{"formula": "wurtzite copper(I) chloride(11-20) surface", "case": "7.4 Å thick", "xc": "PBE+D3(BJ)", "electron affinity [eV]": 3.9}
{"formula": "GaB5As6", "sg": "Cm", "case": "neutral vacant As site (site 4 of 6), 36 atoms per supercell, pure elements as reference", "xc": "MACE-MPA-0 (machine-learned potential)", "E_f [eV]": 3.0}
{"formula": "Cs2Rb(010) surface", "sg": "Fmmm", "case": "7.5 Å thick", "xc": "PET-OMat-S (machine-learned potential)", "γ_surf [J/m^2]": 0.0}
{"formula": "C54-titanium disilicide", "xc": "PW91", "near-Fermi-level density of states (DOS, window half-width ≈ 0.2 eV) [states/eV per atom]": 0.364}
{"formula": "Sb4SeTe5", "sg": "P-1", "xc": "PBE+D3(BJ)", "calculated energy gap between occupied and unoccupied states [eV]": 0.033}
{"formula": "Cs2Pb2Br5Cl", "sg": "I4/mmm", "xc": "PBE+D3(BJ)", "remark": "doubtful: it includes the strain energy of another functional's geometry", "E_mix (ref. CsPbBr3 and CsPbCl3, both Pm-3m) [meV atom⁻¹]": 1.412}
{"formula": "Al5InGa2N8", "sg": "Cm", "xc": "DFT (LDA)", "remark": "doubtful: it includes the strain energy of another functional's geometry", "formation energy [eV per atom]": -1.4}
{"formula": "arsenic triselenide (As2Se3)", "sg": "P2_1/c", "case": "2D sheet, N = 2 layers", "xc": "PBE+D3(BJ)", "electron affinity [eV]": 4.0}